Relaxed structures from a DFT study of Ta on Hf's site near the interface of monoclinic HfO2(001) on amorphous SiO2

They can include metastable forms and reference structures, such as a clean host or a free molecule. Learned potentials proposed many of the starting structures, and made any amorphous part.

A periodic cell (Hf49O178Si39Ta, charge -1, net moment 2 μB), relaxed in r2SCAN:
267
Lattice="11.4649 0 0 0.1224 11.5557 0 0 0 26.6217" pbc="T T T"
O 10.47 1.826 0.087
O 0.489 4.034 0.076
O 1.026 6.643 0.096
O 7.903 8.83 0.115
O 3.395 11.237 0.053
O 6.142 3.835 0.198
O 2.934 8.495 0.163
O 2.746 2.245 0.5
O 0.635 9.246 0.503
O 7.448 0.269 0.589
O 9.6 5.311 0.591
Hf 5.682 11.373 0.668
O 5.948 6.284 0.961
Ta 4.02 6.886 0.997
Hf 9.992 9.01 0.968
Hf 0.757 2.213 1.223
Hf 7.572 4.605 1.185
Hf 4.664 3.142 1.345
Hf 9.083 0.853 1.409
Hf 2.401 10.052 1.548
Hf 0.135 5.583 1.589
O 3.698 4.937 1.744
Hf 6.815 7.926 1.675
O 1.178 0.282 1.773
O 8.277 2.767 1.808
O 5.86 9.729 1.878
O 10.63 7.372 2.013
O 5.456 1.438 2.346
O 10.111 10.71 2.39
O 0.926 3.752 2.537
O 7.838 6.162 2.616
O 3.322 8.323 2.58
O 10.807 1.748 2.744
O 8.585 8.681 2.707
O 6.248 4.052 2.794
O 3.844 10.962 2.769
O 1.595 6.256 2.88
O 3.511 2.843 3.206
O 8.122 0.584 3.275
O 10.377 5.139 3.296
O 1.256 9.72 3.273
O 5.862 7.568 3.487
Hf 7.158 2.349 3.647
Hf 2.658 4.653 3.64
Hf 0.343 11.55 3.64
Hf 9.498 6.973 3.717
Hf 4.846 9.358 3.729
Hf 3.984 1.059 4.008
Hf 1.783 7.912 4.132
Hf 8.672 10.314 4.069
Hf 10.883 3.37 4.15
Hf 6.349 5.692 4.181
O 1.942 0.785 4.405
O 8.867 3.051 4.514
O 4.339 5.391 4.496
O 6.665 10.032 4.451
O 11.244 7.58 4.583
O 5.875 1.336 5.018
O 10.552 10.552 5.037
O 1.331 3.655 5.099
O 8.249 5.934 5.186
O 3.666 8.26 5.167
O 11.162 1.469 5.339
O 4.385 10.737 5.341
O 6.613 3.798 5.375
O 2.085 6.1 5.437
O 8.953 8.402 5.375
O 3.607 2.056 5.894
O 1.378 8.988 5.929
O 8.291 11.315 5.914
O 10.52 4.364 5.992
O 5.975 6.617 6.059
Hf 1.605 1.749 6.267
Hf 8.5 4.064 6.347
Hf 10.867 8.625 6.333
Hf 6.295 10.972 6.277
Hf 3.949 6.364 6.374
Hf 9.916 0.421 6.694
Hf 5.331 2.752 6.695
Hf 3.123 9.661 6.732
Hf 0.798 5.067 6.775
Hf 7.724 7.351 6.795
O 2.156 11.459 7.043
O 8.985 2.236 7.137
O 4.388 4.539 7.148
O 6.734 9.137 7.106
O 11.326 6.857 7.239
O 6.226 1.059 7.649
O 10.895 10.29 7.643
O 1.673 3.359 7.715
O 8.597 5.655 7.805
O 4.019 7.967 7.775
O 4.797 10.53 7.93
O 0.113 1.301 7.952
O 7.032 3.634 7.994
O 9.368 8.2 8.042
O 2.465 5.924 8.053
O 8.831 0.081 8.517
O 4.291 2.43 8.537
O 2.022 9.306 8.512
O 11.179 4.714 8.641
O 6.676 7.036 8.695
Hf 7.926 1.877 8.894
Hf 5.681 8.814 8.933
Hf 1.102 11.12 8.866
Hf 3.338 4.21 8.969
Hf 10.251 6.516 9.068
Hf 4.72 0.601 9.274
Hf 9.396 9.84 9.347
Hf 0.178 2.896 9.366
Hf 7.122 5.208 9.435
Hf 2.511 7.561 9.446
O 2.724 0.248 9.674
O 7.411 9.528 9.734
O 9.652 2.44 9.876
O 5.113 4.891 9.866
O 0.547 7.114 9.924
O 6.604 0.836 10.248
O 11.272 10.127 10.203
O 2.039 3.17 10.308
O 8.979 5.385 10.43
O 4.441 7.732 10.4
O 0.477 0.99 10.548
O 7.347 3.293 10.538
O 5.151 10.229 10.512
O 2.842 5.595 10.641
O 9.705 7.913 10.742
O 4.334 1.615 11.076
O 2.122 8.85 11.113
O 8.98 10.961 11.136
O 11.269 3.864 11.272
Hf 2.331 1.203 11.524
O 6.728 6.121 11.538
Hf 9.232 3.628 11.594
Hf 4.724 5.92 11.625
Hf 7.076 10.45 11.599
Hf 0.13 8.255 11.709
Hf 6.148 2.191 11.787
Hf 10.764 11.536 11.825
Hf 3.865 9.465 11.897
Hf 1.573 4.584 12.029
Hf 8.436 7.025 12.377
O 7.559 8.759 12.387
O 3.044 11.145 12.371
O 5.022 3.841 12.492
O 1.478 6.879 12.568
O 11.012 9.839 12.716
O 9.652 1.647 12.808
O 7.218 0.662 12.881
O 2.551 2.88 12.852
O 4.017 7.726 13.019
O 7.62 3.069 13.054
O 9.378 4.923 13.115
O 5.476 10.489 13.087
O 0.701 0.65 13.153
O 10.505 7.067 13.184
O 3.308 5.394 13.272
Si 4.011 3.085 13.542
O 4.783 1.577 13.621
Si 8.259 1.699 13.647
Si 2.728 6.882 13.588
O 0.509 4.783 13.671
Si 10.616 5.579 13.949
Si 5.037 0.024 14.24
O 1.6 9.802 14.266
O 8.095 6.928 14.372
Si 0.834 11.271 14.461
O 3.902 3.518 15.052
O 2.298 7.38 15.075
O 3.941 10.988 15.086
O 10.795 11.017 15.072
O 8.204 1.666 15.274
O 6.143 0.22 15.394
Si 1.597 8.771 15.531
O 10.438 5.388 15.555
O 8.937 9.129 15.588
O 1.536 0.393 15.708
Si 8.23 7.66 15.781
O 11.507 8.612 15.928
Si 10.351 9.765 16.014
Si 6.895 1.362 16.234
Si 2.905 11.089 16.304
O 5.994 2.71 16.446
O 6.768 7.814 16.438
Si 4.603 3.561 16.49
O 2.423 9.572 16.69
O 4.784 5.132 16.805
O 9.048 6.904 16.995
Si 10.273 5.859 17.089
O 3.511 2.941 17.498
O 10.282 10.302 17.523
O 3.425 0.286 17.569
O 0.165 6.582 17.6
O 7.226 0.756 17.698
O 4.566 7.69 17.666
Si 6.078 8.296 17.799
Si 4.202 6.127 17.947
O 6.323 9.883 17.864
O 2.622 5.959 18.136
O 10.027 4.69 18.233
Si 3.078 1.66 18.365
O 1.504 1.667 18.698
Si 7.046 11.058 18.711
Si 1.216 6.369 18.8
Si 10.085 10.559 19.091
O 6.63 7.697 19.219
O 4.969 5.654 19.288
O 8.481 10.651 19.368
O 10.741 0.36 19.483
O 1.384 7.722 19.647
O 3.989 1.718 19.679
Si 10.713 4.378 19.705
O 0.649 5.195 19.757
Si 0.395 1.454 19.866
O 10.776 9.362 19.946
O 5.963 11.369 19.868
O 11.038 2.83 19.986
Si 6.123 6.434 20.098
O 7.375 5.468 20.362
Si 0.767 8.915 20.523
O 1.838 10.142 20.464
Si 4.839 0.784 20.678
O 9.78 4.833 20.95
O 1.203 1.009 21.221
O 5.859 1.73 21.478
O 5.437 6.817 21.526
Si 8.32 5.009 21.592
Si 2.222 11.245 21.608
O 3.827 11.553 21.56
O 5.168 4.191 21.995
O 0.616 8.467 22.074
O 7.714 3.601 22.181
Si 6.209 3.005 22.384
Si 5.008 5.688 22.613
O 8.313 6.178 22.734
O 1.76 10.604 23.041
O 3.547 5.859 23.215
Si 0.809 9.314 23.446
O 5.987 2.444 23.891
O 6.018 5.761 23.872
Si 7.392 6.562 24.034
O 10.829 9.792 23.962
O 10.121 0.68 24.314
O 7.091 8.122 24.274
O 11.303 2.96 24.407
O 3.436 1.414 24.538
O 1.694 4.786 24.461
O 8.309 10.348 24.475
O 1.426 8.396 24.619
Si 3.227 5.201 24.682
O 10.633 5.435 24.781
Si 9.83 10.733 24.799
Si 4.734 2.381 24.89
O 4.086 3.852 24.974
Si 0.314 4.353 25.101
Si 11.088 1.589 25.198
Si 7.275 9.39 25.293
O 8.105 5.965 25.364
O 1.094 0.998 25.673
O 5.941 10.191 25.676
O 3.572 6.216 25.839
Si 9.658 6.187 25.827
Si 2.732 1.031 25.963
O 10.06 7.72 25.988
Si 1.433 8.112 26.219
O 5.088 1.681 26.322
O 9.993 10.737 26.41

A periodic cell (Hf49O178Si39Ta, charge +1), relaxed in HSE06:
267
Lattice="11.4649 0 0 0.1224 11.5557 0 0 0 26.6217" pbc="T T T"
O 10.516 1.825 0.106
O 0.533 4.081 0.07
O 2.904 8.607 0.073
O 7.954 8.802 0.091
O 3.473 11.326 0.093
O 6.162 4.209 0.325
O 1.263 6.732 0.267
O 2.8 2.305 0.524
O 9.642 5.295 0.52
O 0.617 9.302 0.515
O 7.472 0.25 0.614
Hf 5.709 11.409 0.674
O 5.321 7.095 0.8
Ta 3.53 6.804 0.952
Hf 10.014 9.011 0.976
Hf 0.795 2.222 1.23
Hf 7.783 4.476 1.255
Hf 9.14 0.778 1.409
Hf 4.745 3.203 1.39
Hf 2.419 10.102 1.543
Hf 0.117 5.568 1.604
O 3.624 5.027 1.714
Hf 6.849 8.008 1.692
O 1.21 0.299 1.774
O 8.317 2.669 1.813
O 5.88 9.731 1.889
O 10.634 7.35 2.014
O 5.456 1.451 2.347
O 7.728 6.167 2.436
O 10.142 10.671 2.403
O 3.294 8.261 2.495
O 0.91 3.768 2.552
O 10.833 1.726 2.738
O 8.601 8.661 2.708
O 6.306 4.004 2.825
O 3.861 10.931 2.785
O 1.645 6.246 2.855
O 3.554 2.896 3.194
O 10.308 5.1 3.22
O 8.146 0.544 3.274
O 1.291 9.726 3.267
O 5.9 7.578 3.476
Hf 7.155 2.281 3.695
Hf 2.591 4.622 3.744
Hf 9.494 6.962 3.721
Hf 0.349 11.545 3.662
Hf 4.855 9.346 3.757
Hf 3.969 1.067 4.02
Hf 1.755 7.918 4.143
Hf 8.671 10.299 4.112
Hf 10.854 3.337 4.17
Hf 6.311 5.677 4.183
O 1.944 0.8 4.393
O 8.857 3.023 4.51
O 4.316 5.387 4.47
O 6.654 10.018 4.459
O 11.222 7.545 4.572
O 5.859 1.316 5.02
O 10.553 10.552 5.043
O 1.306 3.64 5.106
O 8.216 5.928 5.104
O 3.637 8.257 5.127
O 11.165 1.463 5.334
O 4.384 10.727 5.341
O 6.61 3.779 5.383
O 2.071 6.071 5.423
O 8.956 8.383 5.363
O 3.596 2.06 5.874
O 1.36 8.958 5.918
O 8.281 11.299 5.914
O 10.498 4.379 5.951
O 5.955 6.593 6.037
Hf 1.599 1.734 6.294
Hf 6.28 10.96 6.304
Hf 8.481 4.052 6.358
Hf 3.932 6.352 6.386
Hf 10.849 8.616 6.357
Hf 9.905 0.418 6.723
Hf 5.318 2.752 6.721
Hf 3.106 9.654 6.743
Hf 0.766 5.063 6.811
Hf 7.697 7.347 6.797
O 2.139 11.443 7.03
O 8.973 2.234 7.132
O 4.37 4.534 7.139
O 6.716 9.123 7.097
O 11.317 6.854 7.241
O 6.205 1.046 7.649
O 10.878 10.272 7.641
O 1.648 3.345 7.71
O 4 7.956 7.749
O 8.569 5.651 7.761
O 0.105 1.28 7.946
O 4.784 10.513 7.925
O 7.02 3.617 7.99
O 2.451 5.907 8.041
O 9.352 8.187 8.027
O 8.822 0.075 8.511
O 4.271 2.424 8.522
O 2.012 9.298 8.501
O 11.153 4.701 8.617
O 6.662 7.03 8.668
Hf 7.91 1.867 8.909
Hf 5.665 8.803 8.944
Hf 1.088 11.107 8.881
Hf 3.323 4.202 8.983
Hf 10.226 6.508 9.079
Hf 4.696 0.593 9.289
Hf 0.156 2.885 9.383
Hf 7.096 5.202 9.445
Hf 9.374 9.825 9.368
Hf 2.485 7.55 9.462
O 2.702 0.258 9.659
O 7.386 9.531 9.726
O 9.635 2.429 9.867
O 5.092 4.883 9.861
O 0.526 7.092 9.926
O 6.582 0.843 10.249
O 11.255 10.134 10.198
O 2.019 3.179 10.303
O 8.963 5.367 10.386
O 4.424 7.735 10.379
O 0.464 0.989 10.547
O 7.336 3.287 10.53
O 5.134 10.227 10.51
O 2.835 5.599 10.638
O 9.692 7.911 10.723
O 4.313 1.623 11.059
O 2.109 8.823 11.105
O 8.967 10.947 11.133
O 11.25 3.86 11.252
Hf 2.317 1.209 11.532
O 6.714 6.113 11.506
Hf 9.214 3.616 11.592
Hf 4.706 5.915 11.634
Hf 7.058 10.456 11.606
Hf 0.112 8.239 11.718
Hf 6.124 2.196 11.798
Hf 10.753 11.529 11.837
Hf 3.854 9.46 11.9
Hf 1.549 4.589 12.039
O 3.016 11.132 12.331
Hf 8.401 7.027 12.4
O 7.516 8.755 12.371
O 5.006 3.857 12.489
O 1.46 6.862 12.577
O 11.007 9.827 12.703
O 9.63 1.646 12.793
O 2.54 2.888 12.847
O 7.202 0.668 12.874
O 7.61 3.065 13.039
O 4.006 7.689 12.985
O 9.339 4.942 13.079
O 5.449 10.509 13.082
O 0.689 0.644 13.152
O 10.476 7.062 13.174
O 3.281 5.378 13.274
Si 3.994 3.11 13.548
O 4.777 1.601 13.593
Si 8.244 1.699 13.647
O 0.459 4.769 13.649
Si 2.716 6.873 13.592
Si 10.575 5.573 13.937
Si 5.03 0.055 14.236
O 1.6 9.817 14.265
O 8.058 6.922 14.367
Si 0.822 11.275 14.471
O 3.896 3.515 15.062
O 2.312 7.404 15.064
O 10.781 11.005 15.058
O 3.915 11.062 15.07
O 8.195 1.677 15.267
O 6.135 0.252 15.382
O 10.394 5.367 15.532
Si 1.618 8.795 15.536
O 8.971 9.085 15.559
O 1.505 0.4 15.72
Si 8.219 7.649 15.781
O 11.54 8.635 15.958
Si 10.355 9.756 16.012
Si 6.888 1.385 16.236
Si 2.896 11.125 16.305
O 5.998 2.737 16.439
O 6.764 7.866 16.422
Si 4.606 3.58 16.498
O 2.46 9.595 16.676
O 4.779 5.154 16.794
O 9.011 6.861 16.983
Si 10.241 5.823 17.073
O 3.53 2.965 17.52
O 10.235 10.302 17.509
O 3.406 0.322 17.57
O 0.135 6.545 17.568
O 7.206 0.774 17.695
O 4.566 7.708 17.653
Si 6.07 8.323 17.788
Si 4.189 6.152 17.931
O 6.301 9.909 17.883
O 2.61 5.992 18.107
O 10.013 4.649 18.208
Si 3.072 1.689 18.377
O 1.499 1.705 18.706
Si 7.031 11.085 18.718
Si 1.191 6.35 18.765
Si 10.061 10.574 19.075
O 6.64 7.703 19.188
O 4.945 5.681 19.278
O 10.742 0.361 19.446
O 8.466 10.684 19.371
O 1.317 7.696 19.631
O 3.969 1.725 19.702
Si 10.71 4.357 19.674
O 0.653 5.157 19.711
Si 0.383 1.453 19.854
O 10.743 9.376 19.933
O 5.963 11.404 19.884
O 11.014 2.817 20.006
Si 6.126 6.446 20.056
O 7.36 5.458 20.317
Si 0.722 8.899 20.495
O 1.82 10.1 20.462
Si 4.814 0.785 20.692
O 9.785 4.855 20.91
O 1.181 0.977 21.206
O 5.806 1.725 21.542
Si 8.323 5.014 21.531
O 5.468 6.839 21.498
Si 2.199 11.217 21.582
O 3.801 11.531 21.556
O 5.202 4.211 22.019
O 7.735 3.604 22.136
O 0.55 8.456 22.053
Si 6.238 3.015 22.374
Si 5.047 5.723 22.582
O 8.309 6.193 22.671
O 1.726 10.583 23.026
O 3.57 5.876 23.173
Si 0.758 9.309 23.404
O 6.076 2.506 23.917
O 6.025 5.847 23.866
Si 7.419 6.62 23.964
O 10.795 9.788 23.971
O 7.131 8.182 24.229
O 10.166 0.686 24.336
O 11.287 2.971 24.421
O 1.733 4.715 24.419
O 8.3 10.417 24.503
O 3.558 1.45 24.605
Si 3.246 5.181 24.594
O 1.345 8.375 24.597
O 10.725 5.482 24.762
Si 9.831 10.755 24.803
Si 4.833 2.446 24.915
O 4.158 3.906 24.986
Si 0.347 4.348 25.081
Si 11.122 1.6 25.21
O 8.171 6.065 25.293
Si 7.292 9.411 25.28
O 1.155 1.07 25.69
O 5.963 10.185 25.722
O 3.49 6.21 25.789
Si 9.705 6.21 25.772
Si 2.787 1.103 25.988
O 10.215 7.698 26.026
Si 1.38 8.203 26.191
O 5.242 1.852 26.387
O 9.988 10.748 26.424

A periodic cell (Hf49O178Si39Ta, net moment 1 μB), relaxed in HSE06:
267
Lattice="11.4649 0 0 0.1224 11.5557 0 0 0 26.6217" pbc="T T T"
O 10.508 1.828 0.116
O 0.528 4.081 0.058
O 2.867 8.642 0.097
O 7.913 8.79 0.094
O 3.46 11.329 0.096
O 1.159 6.766 0.195
O 6.204 4.157 0.316
O 2.791 2.304 0.531
O 9.653 5.305 0.512
O 0.578 9.336 0.527
O 7.459 0.24 0.641
Hf 5.688 11.391 0.705
O 5.249 7.023 0.928
Ta 3.318 6.747 1.033
Hf 9.973 9.009 0.985
Hf 0.797 2.232 1.231
Hf 7.798 4.47 1.264
Hf 9.13 0.777 1.412
Hf 4.767 3.207 1.414
Hf 0.137 5.58 1.576
Hf 6.754 7.926 1.642
Hf 2.416 10.102 1.556
O 1.207 0.318 1.786
O 8.334 2.667 1.827
O 3.682 4.9 1.818
O 5.866 9.715 1.893
O 10.641 7.354 2.003
O 5.49 1.446 2.382
O 10.137 10.682 2.403
O 0.93 3.79 2.545
O 7.75 6.159 2.451
O 3.278 8.349 2.578
O 10.84 1.749 2.746
O 1.765 6.294 2.746
O 8.605 8.661 2.709
O 6.333 4.004 2.837
O 3.878 10.959 2.776
O 3.565 2.846 3.246
O 10.341 5.116 3.217
O 8.164 0.551 3.295
O 1.263 9.745 3.279
O 5.937 7.59 3.532
Hf 0.223 0.001 3.66
Hf 7.161 2.277 3.702
Hf 2.65 4.603 3.698
Hf 9.492 6.975 3.699
Hf 4.859 9.338 3.744
Hf 3.985 1.041 4.04
Hf 1.78 7.94 4.136
Hf 8.671 10.285 4.095
Hf 10.871 3.354 4.16
Hf 6.325 5.685 4.179
O 1.949 0.785 4.414
O 8.871 3.039 4.512
O 4.337 5.382 4.499
O 6.661 10.045 4.461
O 11.237 7.553 4.555
O 5.874 1.311 5.049
O 10.553 10.548 5.046
O 1.317 3.63 5.104
O 8.226 5.928 5.112
O 3.654 8.245 5.161
O 11.163 1.463 5.339
O 4.387 10.716 5.347
O 6.618 3.771 5.394
O 2.07 6.072 5.39
O 8.963 8.38 5.365
O 3.607 2.036 5.911
O 1.373 8.968 5.919
O 8.291 11.288 5.93
O 10.509 4.384 5.955
O 5.967 6.576 6.064
Hf 1.604 1.735 6.286
Hf 8.492 4.053 6.348
Hf 10.861 8.618 6.336
Hf 6.293 10.961 6.298
Hf 3.937 6.355 6.375
Hf 9.912 0.414 6.711
Hf 5.327 2.75 6.724
Hf 3.119 9.654 6.746
Hf 0.783 5.063 6.785
Hf 7.707 7.345 6.789
O 2.145 11.441 7.042
O 8.978 2.233 7.134
O 4.369 4.529 7.144
O 6.72 9.118 7.099
O 11.323 6.854 7.23
O 10.886 10.273 7.643
O 6.216 1.047 7.665
O 1.658 3.353 7.714
O 8.579 5.654 7.767
O 4.009 7.956 7.768
O 0.113 1.286 7.949
O 4.793 10.517 7.932
O 7.031 3.622 7.996
O 2.455 5.916 8.029
O 9.363 8.19 8.028
O 8.838 0.08 8.52
O 4.29 2.431 8.544
O 2.017 9.299 8.505
O 11.163 4.705 8.614
O 6.679 7.035 8.683
Hf 7.919 1.868 8.903
Hf 5.676 8.803 8.939
Hf 1.096 11.11 8.874
Hf 3.329 4.205 8.971
Hf 10.238 6.509 9.063
Hf 4.709 0.594 9.288
Hf 0.165 2.891 9.373
Hf 7.107 5.204 9.435
Hf 9.384 9.827 9.357
Hf 2.496 7.553 9.452
O 2.712 0.256 9.666
O 7.397 9.539 9.726
O 9.644 2.436 9.871
O 5.101 4.894 9.86
O 0.533 7.102 9.918
O 11.262 10.131 10.2
O 6.593 0.842 10.257
O 2.026 3.178 10.306
O 8.969 5.373 10.391
O 4.432 7.736 10.389
O 0.471 0.99 10.547
O 7.343 3.289 10.532
O 5.144 10.227 10.512
O 2.837 5.6 10.63
O 9.698 7.912 10.726
O 4.323 1.617 11.07
O 2.116 8.831 11.103
O 8.975 10.949 11.136
O 11.257 3.869 11.251
Hf 2.325 1.209 11.526
O 6.72 6.117 11.516
Hf 9.222 3.625 11.585
Hf 4.715 5.923 11.622
Hf 7.066 10.459 11.602
Hf 0.118 8.249 11.705
Hf 6.134 2.199 11.795
Hf 10.76 11.532 11.829
Hf 3.857 9.466 11.897
Hf 1.558 4.591 12.028
O 3.022 11.137 12.343
Hf 8.411 7.031 12.388
O 7.525 8.758 12.372
O 5.013 3.857 12.486
O 1.463 6.869 12.567
O 11.02 9.835 12.706
O 9.638 1.648 12.797
O 2.545 2.891 12.847
O 7.207 0.671 12.879
O 7.618 3.07 13.041
O 4.006 7.708 12.996
O 9.349 4.946 13.083
O 5.457 10.511 13.085
O 0.691 0.651 13.153
O 10.483 7.071 13.176
O 3.288 5.389 13.264
Si 4.001 3.111 13.541
O 4.781 1.604 13.603
Si 8.251 1.704 13.645
O 0.472 4.778 13.648
Si 2.717 6.88 13.583
Si 10.587 5.581 13.932
Si 5.032 0.055 14.234
O 1.601 9.819 14.266
O 8.059 6.928 14.365
Si 0.821 11.276 14.464
O 3.906 3.534 15.052
O 2.3 7.401 15.059
O 10.78 11.012 15.057
O 3.92 11.06 15.075
O 8.197 1.681 15.268
O 6.135 0.252 15.384
O 10.407 5.379 15.531
Si 1.613 8.794 15.532
O 8.963 9.096 15.56
O 1.504 0.398 15.717
Si 8.216 7.656 15.775
O 11.534 8.642 15.956
Si 10.35 9.764 16.008
Si 6.889 1.388 16.232
Si 2.894 11.121 16.301
O 5.998 2.74 16.439
O 6.764 7.866 16.431
Si 4.606 3.584 16.491
O 2.456 9.591 16.674
O 4.775 5.154 16.805
O 9.012 6.872 16.978
Si 10.244 5.837 17.067
O 3.522 2.96 17.499
O 10.228 10.313 17.505
O 3.397 0.316 17.572
O 0.131 6.563 17.573
O 7.204 0.779 17.694
O 4.561 7.711 17.651
Si 6.066 8.324 17.794
Si 4.181 6.156 17.936
O 6.298 9.91 17.887
O 2.6 5.998 18.109
O 10.01 4.663 18.203
Si 3.064 1.691 18.366
O 1.49 1.717 18.689
Si 7.026 11.091 18.718
Si 1.185 6.367 18.771
Si 10.057 10.586 19.07
O 6.619 7.709 19.203
O 4.927 5.688 19.287
O 10.733 0.377 19.437
O 8.461 10.692 19.371
O 1.32 7.715 19.632
O 3.962 1.737 19.689
Si 10.697 4.375 19.674
O 0.638 5.179 19.719
Si 0.376 1.47 19.841
O 10.743 9.39 19.924
O 5.954 11.416 19.878
O 11.008 2.833 19.991
Si 6.103 6.451 20.075
O 7.342 5.465 20.321
Si 0.722 8.92 20.496
O 1.815 10.125 20.451
Si 4.809 0.803 20.687
O 9.764 4.861 20.905
O 1.177 1.003 21.19
O 5.803 1.745 21.526
Si 8.305 5.026 21.539
O 5.442 6.84 21.512
O 3.793 11.552 21.549
Si 2.19 11.242 21.577
O 5.178 4.218 22.025
O 0.548 8.483 22.05
O 7.716 3.619 22.144
Si 6.219 3.027 22.387
Si 5.026 5.724 22.608
O 8.299 6.213 22.666
O 1.703 10.62 23.013
O 3.56 5.89 23.21
Si 0.738 9.345 23.403
O 6.058 2.496 23.916
O 6.031 5.832 23.867
O 10.764 9.815 23.942
Si 7.412 6.625 23.972
O 7.105 8.182 24.23
O 10.139 0.696 24.348
O 11.246 2.978 24.424
O 1.731 4.668 24.394
O 8.274 10.412 24.502
O 3.541 1.46 24.608
Si 3.227 5.183 24.635
O 1.333 8.436 24.597
O 10.731 5.501 24.753
Si 9.801 10.762 24.807
Si 4.823 2.446 24.932
O 4.166 3.912 24.991
Si 0.339 4.351 25.071
Si 11.105 1.607 25.22
O 8.174 6.057 25.284
Si 7.266 9.41 25.293
O 1.143 1.081 25.686
O 5.942 10.198 25.724
O 3.423 6.196 25.832
Si 9.707 6.224 25.767
Si 2.779 1.107 25.997
O 10.167 7.729 26.006
Si 1.359 8.258 26.195
O 5.228 1.833 26.392
O 9.958 10.75 26.423
